DFT results

| Compound | Space group | System | Functional | Remark | Result |
|---|---|---|---|---|---|
| fluorinated (-111) surface of monoclinic HfO2 with 18.3 F atoms per nm² | - | F atom (bonded to Xe, and to Hf of the surface) of intact adsorbed XeF2, θ = 0.76 nm⁻² | HSE06 ΔSCF on r²SCAN+rVV10 geometries | its lab check passed, but had no case like this; the surface is metastable, as it has a lower form; a bond of the surface opens | core-level F 1s binding energy (from the vacuum level of the adsorbate-free surface, calibrated to one measured line) 692.18 eV |
| Pt | - | Mo-vacancy complex, most stable configuration on the diffusion path | RPBE | the same calculation in PBEsol missed its lab check | relaxation volume -7.6 Å³ |
| α-quartz SiO2 | - | S-for-O substitution next to a Ga-for-Si substitution, charge +2, spin 1/2, about C1 symmetry, nucleus: Ga with 4 O at 1.74 to 2.01 Å, part of the defect, 3.6 Å from the atom with the most spin | HSE06 | the isotropic part lacks core polarization | principal ⁶⁹Ga hyperfine value (smallest in size) -2.59 MHz; principal ⁶⁹Ga hyperfine value (middle in size) -4.03 MHz; principal ⁶⁹Ga hyperfine value (largest in size) -4.37 MHz |
| SnO2 with an amorphous structure | - | reaction Sn-O + H2 → Sn-H + H-O of one molecule with one Sn-O bond, single reaction site picked for a low TS: breaking bond 2.05 Å, first shell of attacked Sn 5 O, first shell of leaving O 3 Sn, angles to the bond at leaving atom 102° and 131° | rev-vdW-DF2 on r²SCAN+rVV10 geometries | the same calculation in r2SCAN+rVV10 missed its lab check on reaction energies; a learned potential made the glass; other bonds change too; the search is unsure in glasses with a metal; reducing the cations instead may be far more favourable; the attacked bond doesn't fully break | reaction energy (from the free gas and the empty glass, negative if favourable) -0.26 eV |
| GaN | - | Be-for-Ga substitution next to a B-for-Ga substitution, charge 0, spin 1/2, about Cs symmetry, nucleus: Ga with 4 N at 1.94 to 2.00 Å, 2.81 Å from the atom with the most spin | r²SCAN on HSE06 geometries | the isotropic part lacks core polarization; in a test radical the isotropic part was over 25% off the all-electron value | isotropic ⁶⁹Ga hyperfine coupling a -4.43 MHz; axial ⁶⁹Ga hyperfine coupling b (A∥ = a + 2b) 0.30 MHz |
| amorphous In-Ga-Zn-O (In:Ga:Zn = 3:2:1) | - | Ga atom (bonded to 5 O; 2.69 Å from the defect) at an O vacancy holding one H (charge +1; as H on metal; the missing O was bonded to 2 In, 1 Ga and 1 Zn; nearest metals In at 2.0 Å, In at 2.1 Å, Ga at 2.7 Å, Zn at 2.9 Å and Zn at 3.0 Å) | HSE06 on r²SCAN geometries | such values missed their lab check; a learned potential made the glass | quadrupole coupling C_Q of ⁷¹Ga -19.2 MHz |
| wurtzite AlN | P63mc | B on Al's site next to S on N's site, charge +1, Cs symmetry, atom: the defect's B, with 3 N and 1 S as neighbours | r2SCAN | - | single-atom (Einstein) wavenumber (stiffest axis, with all other atoms held) 678 cm-1; single-atom (Einstein) wavenumber (middle axis, with all other atoms held) 677 cm-1; single-atom (Einstein) wavenumber (softest axis, with all other atoms held) 610 cm-1 |
| alpha-Al2O3 | - | Si-for-Al substitution, spin magnetic moments of 0 and 1 μB in charge states +1 and 0, respectively | HSE06 | one charge is never the lowest (negative U); such values missed their lab check | relaxation energy (charge +1, from the geometry of charge 0) 2.89 eV; Huang Rhys factor (charge +1, from the geometry of charge 0) 44; effective phonon energy (charge +1, along the +1/0 configuration coordinate) 62 meV; effective phonon energy (charge 0, along the +1/0 configuration coordinate) 45 meV; emission width at 0 K (hole capture at charge 0) 0.84 eV |
| bare TiN(100) | - | C atom (in CH3; bonded to 3 H, and to Ti of the surface) of the adsorbed product of the step AlMe3 → AlMe2* + Me*, coverage 0.86 per nm² | RPBE ΔSCF on r²SCAN+rVV10 geometries | its lab check passed, but had no case like this; the program warned about the relaxation's electronic state; the product may have lower forms | core-level C 1s binding energy (from the Fermi level, calibrated to one measured line) 283.06 eV |
| reaction Ir(EtCp)(chd)* → Ir(cyclo[CH2CHCHCHCHCH])(EtCp)* + H* on Ir(100) | - | chd: 1,3-cyclohexadiene | harmonic transition-state theory on optB88-vdW//rev-vdW-DF2 | the same calculation in rev-vdW-DF2 missed its lab check on barriers; an adsorbed state has a lower form, perhaps behind a barrier | log10 of the forward rate constant in s⁻¹ (200 °C) 6.2; log10 of the forward rate constant in s⁻¹ (300 °C) 7.4; log10 of the forward rate constant in s⁻¹ (400 °C) 8.2 |
| 2H-WSe2 | P63/mmc | Cr on W's site | HSE06 | this method missed its lab check on levels | emission width at 300 K (hole capture at charge -1) 0.18 eV |
| low-density a-InGaZnO4 (ρ = 4.75 g/cm³) | - | In atom (neighbours O at 2.03, 2.12, 2.13 and 2.29 Å; H at 1.88 Å; nearest metal In at 3.10 Å; 1.88 Å from the defect) at an O vacancy holding one H (charge 0; as H on metal; the missing O was bonded to 3 In; nearest metals In at 2.3 Å, In at 2.3 Å, In at 3.0 Å, Zn at 3.2 Å and Ga at 3.2 Å) | r2SCAN | not checked against measurements; a learned potential made the glass; this method's Ga and In couplings were 30 to 70% too small in two measured radicals; the isotropic part lacks core polarization; this form is never the stable one in HSE06 | isotropic ¹¹⁵In hyperfine coupling -33.7 MHz; principal ¹¹⁵In hyperfine value (smallest in size) -28.1 MHz; principal ¹¹⁵In hyperfine value (middle in size) -36.2 MHz; principal ¹¹⁵In hyperfine value (largest in size) -36.8 MHz |